Calculated properties

Crystal & Space group & Theory & Theoretical E_g [eV] \\
\hline
CrF6Lu & Fm-3m, No. 225 & r2SCAN+U & 4.03 \\
chromium ferrite & Imma, No. 74 & r2SCAN+U & 1.03 \\
B2MgO6Pb2 & R-3m, No. 166 & DD-r2SCANH with spin-orbit coupling & 3.81 \\
MgTe2O5 & Pbcn & HSEsol & 3.29 \\